DFT results

Compound & Symmetry & Case & Method & Remark & Result \\
\hline
TiNbN2 & P63/mmc & - & PBEsol & - & net magnetic moment μ 0.0 μB per atom \\
FeCaN & P4/mmm, no. 123 & temperature: 300 & r²SCAN & without scattering by electrons or spins; metallic, and in good metals electrons carry most of the heat; the lattice part leaves out scattering by electrons, so may be too high & κL along the highest-κ direction at 300 K (r2SCAN, BTE) 69.15 W/(m·K); κL (avg., isotopically pure, 300 K, r2SCAN-BTE) 36.68 W/(m·K); lattice thermal conductivity along the a axis at 300 K from the Boltzmann transport equation with r2SCAN 17.16 W/(m·K); κL along b at 300 K (r2SCAN, phonon BTE) 17.16 W/(m·K); lattice thermal conductivity along the c axis at 300 K (BTE, r2SCAN) 69.15 W/(m·K) \\
L21 AlNbNi2(110) surface & - & no spin & r²SCAN & - & specific surface energy 2.1 J m⁻² \\
Zn3In2As2Se2S & Imm2 & - & r²SCAN & - & B0 62 GPa \\
CoAlB2O6 & R-3, no. 148 & - & HSEsol & - & formation energy per atom -2.4 eV/atom \\
Be5PtTe6 & P42/mmc & - & r²SCAN & - & calculated band gap 1.4 eV \\
ZnZrPN & P3m1, no. 156 & - & r2SCANh & - & volume 16 A^3/atom \\
Bi6BaO & P-3m1, no. 164 & - & r²SCAN & - & density 8.40 g/cm3; cohesive energy per atom 2.96 eV/atom; density of states at the Fermi level 0.092 per eV per atom \\
CdOs5Ti6 & P4/mmm, no. 123 & - & PBEsol & - & G 114 GPa; modulus of elasticity 291 GPa \\
LiCu3Re6Te3Se6S2 & R-3c & - & r²SCAN & - & G 22 GPa; modulus of elasticity 56 GPa \\
InTlF6 & P21/m, no. 11 & - & r²SCAN & - & net magnetic moment μ 0.0 μB per atom \\
PaLaO4 & I41/amd, no. 141 & - & DD-r2SCANH with spin-orbit coupling & - & calculated band gap 5.0 eV \\